DFT results

formula, space group, functional, cell volume per atom [Å^3/atom]
MnNaB₂O₅, P1̄, r2SCAN+U, 11
Sn₃Pt₆Mg₅Sc, P3m1, GGA-PBE, 20